First-principles data

Crystal & Symmetry & Theory & Result \\
\hline
tetragonal Ni$_{6}$CoPt & P4/mmm, No. 123 & MACE-MPA-0 (machine-learned potential) & enthalpy of formation -0.03 eV atom⁻¹ \\
Zr2CN & Fd-3m & DFT-LDA & DOS near E$_{F}$ (about ±0.4 eV) 0.253 states/eV per atom \\